Simulation summary

hydrogen-terminated germanium (111) with one Ge-H bond per top-layer atom, etch step (*Ge)GeHCl2 + HCl(g) → *GeH + GeHCl3(g) (HCl breaking the last Ge-Ge back bond), computational cell spanning 1.25 nm² in the surface plane | r2SCAN+rVV10 | length of the new Ge-H bond in the product 1.54 Å